Calculated properties

wurtzite aluminum nitride, pair made of substitutional Ge on the Al site and substitutional Zn on the Al site (GeAl–ZnAl), charge +1, spin 1/2, about C1 symmetry, nucleus: Al with 4 N at 1.87 to 1.90 Å, 1.9 Å from the atom with the most spin, the lower in isotropic coupling's size of 2 such / PBEsol on HSE06 geometries / ²⁷Al nuclear quadrupole coupling constant (NQCC) 4.34 MHz / ∫(ρ↑ − ρ↓) dV over the atom's Voronoi cell 0.000 electrons